First-principles data

formula  case  theory  remark  NQCC C_Q for ²H [MHz]  quadrupolar asymmetry parameter ηQ
amorphous InGaZnO4 (cooled at 270 K/ps)  H atom (neighbours Ga at 1.67 Å (which has 4 O), Zn at 1.82 Å (4 O); nearest O at 2.44 and 2.47 Å) at interstitial H (charge -1; as H on metal; nearest metals Ga at 1.7 Å, Zn at 1.8 Å, Zn at 2.6 Å, In at 3.0 Å and Ga at 3.1 Å)  HSE06 on r2SCAN geometries  such values missed their lab check, which had only other elements; a learned potential made the glass; usually not the lowest form at this charge  0.070  0.17